DFT results

formula, symmetry, system, theory, result
CaBi2, #63, "(001) face, film thickness 6.8 Å", r²SCAN, E_surf 0.66 J/m^2
Co (cobalt), -, "thin (0001)-oriented layer, ≈14-Å-thick layer", vdW-DF-C09, net spin moment 1.59 Bohr magnetons per atom